DFT results

[PBE0] magnesium oxide (MgO) [Fm-3m, cubic], V_{O}-Na_{Mg}: (+/0) defect level above the top of the valence band = 3.51 eV, (0/-) defect level above the top of the valence band = 4.81 eV
[r2SCAN meta-GGA] 4H-silicon carbide, H_{i}-O_{C}: pairing energy (O_{C}²⁺ + H_{i}⁺ → (O_{C}–H_{i})³⁺, energy cost of separating the pair) = -0.82 eV, pairing energy (O_{C}²⁺ + H_{i}⁻ → (O_{C}–H_{i})⁺, energy cost of separating the pair) = 1.95 eV, pairing energy (O_{C}⁰ + H_{i}⁻ → (O_{C}–H_{i})⁻, energy cost of separating the pair) = 0.56 eV
[HSE06 hybrid DFT] monoclinic HfO2 [P21/c], Sr on Hf's site next to Ti on Hf's site (remark: the host may rearrange around Sr_Hf–Ti_Hf(0)): metastable (0/-) defect level above the top of the valence band = 1.54 eV, metastable (0/-) defect level below the bottom of the conduction band = 4.15 eV
[HSE06 hybrid DFT] diamond-cubic carbon [Fd-3m, cubic], Cl_{i} diffusion, +1 charge state: three-dimensional migration energy = 0.87 eV
[r²SCAN+rVV10] lanthanum diantimonide (LaSb2) [Cmce, orthorhombic], (001) surface, top layer Sb, then La: WF = 4.69 eV
[r²SCAN with HSE06 band edges] Zn3TeS2 [Cc, monoclinic], S_{Te}, defect formation energy minimized over growth conditions: formation energy at the VBM for charge state 0 = 0.09 eV
[r²SCAN+U] C2/c clinoferrosilite (ferrous metasilicate): closest Si–O contact distance = 1.61 angstrom, closest Fe–O contact distance = 1.98 angstrom
[HSE06 hybrid DFT] Y2O3 [Ia-3], Zr migration by the interstitial mechanism, bixbyite, charge +4 (remark: r2SCAN's barrier changed by -0.51 eV from the smaller supercell to the larger, so it may not be converged in the cell's size; In r2SCAN a form with the displaced host atom further from the guest, or the host further rearranged, lies up to 0.5 eV below the lowest compact form): three-dimensional migration energy = 1.62 eV
[HSE06 hybrid DFT] zircon (ZrSiO4), La_{Zr}-F_{O} (remark: F_O–La_Zr(-2) has rearranged away from the named sites; the host may rearrange around F_O–La_Zr(-2); shallow levels aren't counted): most negative stable charge state = -2 e
[r²SCAN+rVV10] NbFeTe2 [P21/c, monoclinic]: E_f = -0.36 eV per atom
[r²SCAN+rVV10] 3R-MoS2 [R3m], (0001) surface, ending in S over Mo, from the bulk band edges: CBM depth below vacuum = 4.34 eV [experiment: MoS2 (P63/mmc): electron affinity = 4 eV]
[r²SCAN+rVV10] ZnCd2MgTe4 [I-4, tetragonal], (001) surface, top layer a half layer of CdZn, then 2 Te, from the bulk band edges: CBM depth below vacuum = 4.14 eV
[r²SCAN with HSE06 band edges] Ruddlesden–Popper Sr3Ti2O7 [I4/mmm], O vacancy, site 2b at 0 0 0.5, in the growth that favours it most (remark: further charges may be stable; Its formation energy is below zero at every Fermi level, so either the crystal takes up this defect in bulk, or a competing phase that would limit it isn't listed): ΔHf (EF = E_VBM + Eg/2) = -3.54 eV
[r2SCAN meta-GGA] Ga2Mn3Ho3Si [P-62m, hexagonal], (0001) surface, top layer Ho3Si, then Mn3Ga2 and, on the other side, top layer Mn3Ga2, then Ho3Si: surface energy averaged over both terminations = 1.59 J/m2, average tensile surface stress (τ11 + τ22)/2 = 0.6 N/m
[r²SCAN with HSE06 band edges] ZrInCuSe3 [Cmcm, orthorhombic], H_{i}, defect formation energy minimized over growth conditions: ΔHf (EF = E_VBM + Eg/2) = 1.65 eV
[HSE06 hybrid DFT] alpha-alumina, N_{O}-C_{Al} (remark: C_Al–N_O(+4) has rearranged away from the named sites; shallow levels aren't counted): q_max (most positive stable charge) = 4 e
[r2SCAN meta-GGA] LaZnPO [P4/nmm], (102) surface, ending in ZnO over P: position of filled surface states above the valence band edge = 0.15 eV, isotropic surface stress f (tensile positive) = 1.5 N/m
[PBE0] alpha-quartz silica [P3221, trigonal], Li_{i}-Zr_{Si} (remark: the host may rearrange around Zr_Si–Li_i(-1); the host may rearrange around Li_i(-1)): pairing energy (Zr_{Si}⁰ + Li_{i}⁻ → (Zr_{Si}–Li_{i})⁻, energy cost of separating the pair) = 1.20 eV
[HSE06 hybrid DFT] La6BO6N3 [Cmcm], (100) surface, ending in La6BO6N3 over La6BO6N3, from the bulk band edges: ionisation energy = 3.56 eV
[HSE06 hybrid DFT] Sr2PtIrO6 [C2/m], (110) surface, ending in half a plane of Pt over O, from the bulk band edges: ionisation energy = 4.41 eV
[r2SCAN meta-GGA] CsCl-type CoSi [Pm-3m], (100) surface, ending in half a plane of Si over Co: γ_surf = 1.54 J/m2
[r²SCAN+rVV10] GdHIBr [P63mc, hexagonal]: computed band gap energy Eg of the free-standing monolayer = 3.09 eV, computed lowest single-layer direct bandgap = 3.10 eV, computed Eg (monolayer, with SOC) = 2.62 eV
[r²SCAN with HSE06 band edges] IrSbS [Pbca, orthorhombic], Cl_{S}, defect formation energy minimized over growth conditions (remark: further charges may be stable): formation energy at the VBM for charge state +1 = 0.09 eV, formation energy at the VBM for charge state 0 = 2.01 eV
[HSE06 hybrid DFT] CuZn2GaS4 [I-42m], S vacancy: (2+/0) defect level above the top of the valence band = 0.77 eV, (2+/0) defect level below the bottom of the conduction band = 1.86 eV, (0/-) defect level above the top of the valence band = 2.26 eV, (0/-) defect level below the bottom of the conduction band = 0.37 eV, (-/2-) defect level above the top of the valence band = 2.48 eV, (-/2-) defect level below the bottom of the conduction band = 0.15 eV
[r2SCAN meta-GGA] CuYSrSe2S [Cmcm, orthorhombic], (001) surface, top layer a half layer of SrCuS, then Se: γ_surf = 0.64 J/m2
[r²SCAN+rVV10 with HSE06 band edges] 2H-SnS2 [P-3m1], P on S's site (remark: further charges may be stable): zero-phonon line for electron capture in charge state 0 = 1.17 eV, Franck-Condon shift dFC for capture of an electron by a center of charge 0 = 0.43 eV, mean phonon energy Eph for capture of an electron by the 0 charge state = 27 meV, HR factor S, lower limit (e⁻ capture, charge state 0) = 16.1, classical energy barrier to non-radiative electron capture by the defect in charge state 0 = 0.33 eV, peak emission energy Eem for electron capture at charge 0 (if radiative) = 0.75 eV
[r²SCAN with HSE06 band edges] YAlO3 [Pnma], Mg on Y's site: spectral width of the emission at T = 300 K (e⁻ capture, initial q = 0) = 0.73 eV
[HSE06 hybrid DFT] CaSr2O3 [P-3m1, trigonal], (10-12) surface, top layer CaSr2O3, then CaSr2O3, from the bulk band edges: ionisation energy = 4.69 eV
[r²SCAN+rVV10] Sb4Se3S3 [Pmc21, orthorhombic], (010) surface, top layer S, then Sb, S, Se and Sb: γ_surf = 0.41 J/m2
[r²SCAN with HSE06 band edges] BaMo4O8(PO4)2 [I-42m], Pr on Ba's site (remark: further charges may be stable): zero-phonon energy for hole capture at a centre of charge 0 = 1.76 eV, lattice relaxation energy for hole capture by the 0 charge state = 0.88 eV, mean phonon energy of the q → q + 1 hole-capture transition with q = 0 = 75 meV, ΔEb (classical, nonradiative hole capture, q = 0) = 0.22 eV, emission peak energy for radiative hole capture in charge state 0 = 0.88 eV, full width at half maximum of the emission band at 300 K for hole capture at charge 0 = 0.64 eV
[r2SCAN meta-GGA] HfPdGa [P-62c], (10-10) surface, ending in 2 Ga over 2 Pd and, on the other side, ending in Hf over Pd2Ga2: surface energy averaged over both terminations = 1.88 J/m2, average tensile surface stress (τ11 + τ22)/2 = 2.2 N/m
[r2SCAN meta-GGA] In2BaO4 [P21/c, monoclinic], (100) surface, top layer O, then BaIn: γ_surf = 1.27 J/m2